{"formula": "HgB4O7", "sg": "Pmn21", "xc": "r²SCAN shifted to the HSE06 gap", "refractive index n along [100] at λ = 589 nm": 1.95, "refractive index at 589 nm for light polarized along b": 1.97, "real part of the refractive index for E ∥ c at 589 nm": 1.96}
{"formula": "SrOsCl6", "sg": "R-3m", "xc": "HSE06", "calculated smallest direct gap [eV]": 1.76}
{"formula": "monoclinic RaSrSiS₄", "sg": "P2₁/m", "xc": "r²SCAN+rVV10", "hole effective mass along b [m₀]": 0.51, "hole mass 11° off the ab-plane normal [m₀]": 4.9, "valence-band hole effective mass at an angle of 11° to a [m₀]": 18}
{"formula": "rhombohedral Sc₄Ni₂IrCu", "sg": "R-3m", "xc": "r2SCAN", "Sc 3d PDOS per atom integrated over occupied states": 1.9, "EF-referenced center of mass of the occupied Sc 3d partial DOS [eV]": -2.31, "Ni 3d PDOS per atom integrated over occupied states": 8.9, "EF-referenced center of mass of the occupied Ni 3d partial DOS [eV]": -1.96, "Ir 5d PDOS per atom integrated over occupied states": 8.1, "EF-referenced center of mass of the occupied Ir 5d partial DOS [eV]": -3.11}
{"formula": "monoclinic Sr₂Hf₃O₈", "sg": "C2/m", "xc": "HSE06", "calculated band gap [eV]": 5.95}
{"formula": "Rh3CuAl4", "sg": "Pmmm", "xc": "r2SCAN", "EFG Vzz (Cu) [×10²¹ V/m²]": -0.56, "asymmetry parameter η of the Cu EFG tensor": 0.59, "absolute value of the nuclear quadrupole coupling constant of copper [MHz]": 2.95, "highest zero-field quadrupole resonance frequency of the Cu nuclei [MHz]": 1.56}
{"formula": "monoclinic NaLiMoF₆", "sg": "C2/c", "xc": "r²SCAN+U", "Mo 4d PDOS per atom integrated over occupied states": 3.4, "Mo 4d-band center vs. VBM (occupied states) [eV]": -3.82, "F 2p PDOS per atom integrated over occupied states": 5.6, "F 2p-band center vs. VBM (occupied states) [eV]": -4.12}
{"formula": "tetragonal Sr₂MnRh₄Sn₃", "sg": "P-4m2", "xc": "r2SCAN", "max. atomic-sphere spin moment ms [Bohr magnetons]": 4.03}